Rb3AsS3 [P213] was studied in r²SCAN+rVV10, where its average QTAIM atomic volume of Rb equals 29.1 Å3, its average QTAIM atomic volume of As equals 27.2 Å3 and its average QTAIM atomic volume of S equals 37.4 Å3.

Within r2SCAN, tetragonal BaPt₄Sn₂ [I4/mcm, tetragonal] is found to have a formation energy per atom of -0.63 eV/atom.

tetragonal ZrTi₂SnC [P4/mmm, tetragonal] was studied in r2SCAN, where its d_NN(Ti–C) equals 2.11 Å, its d_NN(Zr–C) equals 2.32 Å and its d_NN(Zr–Sn) equals 2.99 Å.

Within HSE06, monoclinic Cd₂ScTaO₆ [P2₁/c, monoclinic] is found to have a calculated energy band gap of 4.23 eV.

Within r²SCAN+rVV10, cubic Ac₄AlTe₃ [Pm3̄m, cubic] is found to have a plasma frequency of 2.78 eV, an RMS Fermi velocity of 6.53 ×10⁵ m/s and a product of resistivity and mean free path of 43.0 ×10⁻¹⁶ Ω m².

CuCoMn4S8 [F-43m] was studied in r²SCAN with spin–orbit coupling, where its spin magnetization equals 0.58 T.

orthorhombic YRh₃Si₂ [Imma, orthorhombic] was studied in r2SCAN, where its L* value equals 78, its a* value equals -3, its CIE b* equals 9 and its CIELAB chroma C* equals 10.

monoclinic CaMg₂F₆ [C2/m, monoclinic] was studied in r2SCAN, where its hole effective mass at 14° from the a* axis equals 8.3 m_e, its m_h* (∥ b) equals 16 m_e and its hole effective mass at 14 degrees from the crystallographic c direction equals 23 m_e.

Ni3PdTe8 [C2/m] was studied in r²SCAN+rVV10, where its d_NN(Ni–Te) equals 2.56 Å and its d_NN(Pd–Te) equals 2.67 Å.

Within r2SCAN, tetragonal TiMo₇ [P4/mmm, tetragonal] is found to have an optical reflectivity R at 450 nm of 57 %, an optical reflectivity R at 550 nm of 59 %, an optical reflectivity R at 633 nm of 63 % and an optical reflectivity R at 650 nm of 63 %.

Within r²SCAN+rVV10, triclinic C₁₀H₄O₄Pb [P1̄, triclinic] is found to have an average QTAIM atomic volume of Pb of 23.6 Å3, an average QTAIM atomic volume of H of 6.0 Å3, an average QTAIM atomic volume of C of 10.4 Å3 and an average QTAIM atomic volume of O of 15.8 Å3.

monoclinic Cu₅Au [Cm, monoclinic] was studied in r2SCAN, where its mean atoms-in-molecules (AIM) charge on Cu equals 0.09 e and its mean atoms-in-molecules (AIM) charge on Au equals -0.45 e.